* Li₄Tl₂BiSb (space group R3̄m): DFT-PBE ρ 7.03 g/cm3, energy relative to competing phases 22 meV per atom, E_coh 2.36 eV per atom, DOS(EF) 0.002 per eV per atom
* PaAl₂ (space group P6₃/mmc): DFT-r2SCAN ρ 8.09 g/cm3, energy relative to competing phases -76 meV per atom, E_coh 4.86 eV per atom, DOS(EF) 0.99 per eV per atom
* FePd₃H₄ (space group Pm3̄m): DFT-r2SCAN ρ 9.32 g/cm3, energy relative to competing phases 120 meV per atom, E_coh 3.26 eV per atom
* ZnBeS₂ (space group I4̄2d): DFT-r2SCAN ρ 3.42 g/cm3, energy relative to competing phases 12 meV per atom, E_coh 3.88 eV per atom
* KAg₃F₃ (space group C2/m): DFT-r2SCAN ρ 6.03 g/cm3, energy relative to competing phases 19 meV per atom, E_coh 3.24 eV per atom, DOS(EF) 0.08 per eV per atom
* Be₅Al (space group F4̄3m): DFT-PBE ρ 2.15 g/cm3, energy relative to competing phases 98 meV per atom, E_coh 3.58 eV per atom, DOS(EF) 0.21 per eV per atom
* ScCCl (space group C2/m): r2SCAN+rVV10 ρ 3.05 g/cm3, energy relative to competing phases 124 meV per atom, E_coh 5.85 eV per atom, DOS(EF) 0.25 per eV per atom
* post-perovskite calcium ruthenium trioxide: DFT-r2SCAN ρ 5.63 g/cm3, energy relative to competing phases -26 meV per atom, E_coh 5.45 eV per atom
* LiNbVF₆ (space group P4₂nm): r2SCAN+U ρ 3.99 g/cm3, energy relative to competing phases 83 meV per atom
* BaPt(CN)₄ (space group P4/mmm): DFT-r2SCAN ρ 3.39 g/cm3, energy relative to competing phases 107 meV per atom, E_coh 6.01 eV per atom
* Sc₆NiTe₂ (space group P6̄2m): DFT-r2SCAN ρ 4.97 g/cm3, energy relative to competing phases -10 meV per atom, E_coh 4.45 eV per atom, DOS(EF) 1.08 per eV per atom
* colquiriite-type LiCaCoF₆: DFT-r2SCAN ρ 3.47 g/cm3, energy relative to competing phases -4 meV per atom, E_coh 4.62 eV per atom